DFT results

low-density amorphous InGaZnO4 (4.75 g/cm³), O atom (bonded to 2 In and 1 Ga; 3.33 Å from the defect) at interstitial H (charge -1; as a hydroxyl; nearest metals Ga at 2.6 Å, In at 2.9 Å, In at 3.0 Å, Ga at 3.8 Å and Zn at 3.8 Å) by LAK on r2SCAN geometries (remark: such values missed their lab check; a learned potential made the glass; metals trap two of the electrons, and in HSE06 such forms are almost never as stable as charge +1) => quadrupole coupling C_Q of ¹⁷O 3.61 MHz
amorphous In-Zn mixed oxide with a molar In-to-Zn ratio of 1:1, O atom (bonded to 2 In and 2 Zn; 3.89 Å from the defect) at an O vacancy holding two H (charge 0; as two H on metals; the missing O was bonded to 4 In; nearest metals In at 2.1 Å, In at 2.2 Å, In at 2.2 Å, In at 2.3 Å and Zn at 3.5 Å) by HSE06 on r2SCAN geometries (remark: such values missed their lab check; a learned potential made the glass) => quadrupole coupling C_Q of ¹⁷O 1.93 MHz
a-In–Ga–Zn–O with cation ratio In:Ga:Zn = 4:2:3, O atom (bonded to 2 In and 2 Zn at 1.95 to 2.52 Å), melt-quench model no. 4, without defects by HSE06 on r2SCAN geometries (remark: such values missed their lab check; a learned potential made the glass) => quadrupole coupling C_Q of ¹⁷O 2.68 MHz
amorphous In-Ga mixed oxide with a molar In-to-Ga ratio of 1:2, O atom (bonded to 1 In and 3 Ga; 3.57 Å from the defect) at interstitial H (charge -1; as a hydroxyl; nearest metals Ga at 2.3 Å, Ga at 2.5 Å, In at 2.7 Å, Ga at 2.9 Å and In at 3.1 Å) by HSE06 on r2SCAN geometries (remark: such values missed their lab check; a learned potential made the glass; metals trap two of the electrons, and in HSE06 such forms are almost never as stable as charge +1) => quadrupole coupling C_Q of ¹⁷O 3.57 MHz
amorphous In-Ga-Zn oxide (In:Ga:Zn = 2:1:1), O atom (bonded to 1 In and 2 Ga; 3.70 Å from the defect) at interstitial H (charge +1; as a hydroxyl; nearest metals Zn at 2.3 Å, Zn at 2.3 Å, In at 2.6 Å, Ga at 2.8 Å and In at 3.0 Å) by HSE06 on r2SCAN geometries (remark: such values missed their lab check; a learned potential made the glass) => quadrupole coupling C_Q of ¹⁷O 5.93 MHz
amorphous Ga-Zn mixed oxide with a molar Ga-to-Zn ratio of 1:5, O atom (bonded to 4 Zn; 3.38 Å from the defect) at an O vacancy (charge 0; the missing O was bonded to 4 Zn; nearest metals Zn at 1.6 Å, Zn at 1.7 Å, Zn at 1.7 Å, Zn at 1.9 Å and Zn at 3.7 Å) by HSE06 on r2SCAN geometries (remark: such values missed their lab check; a learned potential made the glass; the sign means little, as η is near 1) => quadrupole coupling C_Q of ¹⁷O -1.92 MHz
amorphous In-Ga-Zn oxide (In:Ga:Zn = 1:3:2), O atom (bonded to 1 In and 3 Ga; 2.74 Å from the defect) at interstitial H (charge -1; as H on metal; nearest metals Ga at 1.6 Å, Zn at 1.8 Å, Ga at 3.0 Å, Ga at 3.3 Å and Zn at 3.4 Å) by LAK on r2SCAN geometries (remark: such values missed their lab check; a learned potential made the glass; usually not the lowest form at this charge) => quadrupole coupling C_Q of ¹⁷O 0.93 MHz
amorphous Ga-Zn mixed oxide with a molar Ga-to-Zn ratio of 1:1, O atom (bonded to 2 Ga and 1 Zn; 3.69 Å from the defect) at an O vacancy holding two H (charge +2; as one H on metal and a hydroxyl; the missing O was bonded to 2 Ga and 2 Zn; nearest metals Ga at 1.8 Å, Zn at 2.6 Å, Zn at 2.9 Å, Ga at 3.0 Å and Zn at 3.1 Å) by LAK on r2SCAN geometries (remark: such values missed their lab check; a learned potential made the glass) => quadrupole coupling C_Q of ¹⁷O 6.27 MHz
amorphous Ga-Zn mixed oxide with a molar Ga-to-Zn ratio of 1:2, O atom (bonded to 1 Ga and 3 Zn; 3.64 Å from the defect) at interstitial H (charge +1; as a hydroxyl; nearest metals Zn at 2.5 Å, Zn at 2.5 Å, Zn at 2.5 Å, Zn at 2.9 Å and Ga at 2.9 Å) by HSE06 on r2SCAN geometries (remark: such values missed their lab check; a learned potential made the glass) => quadrupole coupling C_Q of ¹⁷O 1.68 MHz
amorphous In-Ga mixed oxide with a molar In-to-Ga ratio of 3:1, O atom (bonded to 3 In and 1 Ga; 2.92 Å from the defect) at an O vacancy (charge 0; the missing O was bonded to 3 In and 1 Ga; nearest metals Ga at 1.5 Å, In at 1.8 Å, In at 2.4 Å, In at 3.3 Å and Ga at 3.3 Å) by HSE06 on r2SCAN geometries (remark: such values missed their lab check; a learned potential made the glass) => quadrupole coupling C_Q of ¹⁷O 3.41 MHz
a-In–Ga–Zn–O with cation ratio In:Ga:Zn = 4:1:1, O atom (bonded to 3 In and 1 Ga; 3.19 Å from the defect) at interstitial H (charge -1; as H on metal; nearest metals In at 1.7 Å, In at 2.1 Å, In at 3.1 Å, Ga at 3.2 Å and Ga at 3.4 Å) by HSE06 on r2SCAN geometries (remark: such values missed their lab check; a learned potential made the glass; usually not the lowest form at this charge; the sign means little, as η is near 1) => quadrupole coupling C_Q of ¹⁷O -3.56 MHz
a-In–Ga–Zn–O with cation ratio In:Ga:Zn = 5:1:6, O atom (neighbours Zn at 1.90 Å (which has 3 O), Zn at 1.90 Å (4 O), In at 2.06 Å (6 O); 3.2 Å from the defect) at an O vacancy holding one H (charge -1; as H on metal; the missing O was bonded to 1 In, 1 Ga and 1 Zn; nearest metals In at 1.7 Å, In at 2.0 Å, In at 2.3 Å, Zn at 2.3 Å and Zn at 3.7 Å) by HSE06 on r2SCAN geometries (remark: such values missed their lab check; a learned potential made the glass; the structure isn't a minimum in HSE06; metals trap two of the electrons, and in HSE06 such forms are almost never as stable as charge +1) => quadrupole coupling C_Q of ¹⁷O 4.58 MHz, field-gradient asymmetry η 0.55
a-In–Ga–Zn–O with cation ratio In:Ga:Zn = 3:1:1, O atom (bonded to 4 In at 2.15 to 2.30 Å), melt-quench model no. 2, without defects by r2SCAN with semicore states (remark: such values missed their lab check; a learned potential made the glass) => quadrupole coupling C_Q of ¹⁷O 3.63 MHz
a-In–Ga–Zn–O with cation ratio In:Ga:Zn = 5:1:3, O atom (neighbours Zn at 1.95 Å (which has 4 O), In at 2.14 Å (6 O), In at 2.17 Å (5 O), In at 2.19 Å (6 O); 2.89 Å from the defect) at an O vacancy holding two H (charge 0; as two H on metals; the missing O was bonded to 2 In and 1 Zn; nearest metals In at 2.1 Å, In at 2.1 Å, Zn at 2.2 Å, In at 3.2 Å and Zn at 3.2 Å) by HSE06 on r2SCAN geometries (remark: such values missed their lab check; a learned potential made the glass) => quadrupole coupling C_Q of ¹⁷O -1.82 MHz, field-gradient asymmetry η 0.74
a-In–Ga–Zn–O with cation ratio In:Ga:Zn = 1:1:2, O atom (bonded to 1 In and 3 Zn at 1.94 to 2.21 Å), melt-quench model no. 4, without defects by HSE06 on r2SCAN geometries (remark: such values missed their lab check; a learned potential made the glass) => quadrupole coupling C_Q of ¹⁷O 1.55 MHz
amorphous Ga2O3 (a-Ga2O3), O atom (bonded to 3 Ga at 1.86 to 1.97 Å), melt-quench model no. 2, without defects by HSE06 on r2SCAN geometries (remark: such values missed their lab check; a learned potential made the glass) => quadrupole coupling C_Q of ¹⁷O 6.23 MHz
a-In–Ga–Zn–O with cation ratio In:Ga:Zn = 1:3:6, O atom (bonded to 2 Ga and 1 Zn; 3.85 Å from the defect) at an O vacancy (charge 0; the missing O was bonded to 1 Ga and 3 Zn; nearest metals Zn at 1.5 Å, Ga at 1.5 Å, Zn at 2.0 Å, Zn at 2.3 Å and Zn at 3.4 Å) by LAK on r2SCAN geometries (remark: such values missed their lab check; a learned potential made the glass) => quadrupole coupling C_Q of ¹⁷O 4.54 MHz
amorphous In-Zn oxide (In:Zn = 1:3), O atom (bonded to 1 In and 3 Zn; 2.81 Å from the defect) at an O vacancy holding one H (charge -1; as H on metal; the missing O was bonded to 1 In and 3 Zn; nearest metals In at 1.4 Å, Zn at 1.8 Å, Zn at 2.1 Å, Zn at 2.7 Å and Zn at 3.3 Å) by HSE06 on r2SCAN geometries (remark: such values missed their lab check; a learned potential made the glass; it may ionize in a larger cell; metals trap two of the electrons, and in HSE06 such forms are almost never as stable as charge +1) => quadrupole coupling C_Q of ¹⁷O 3.27 MHz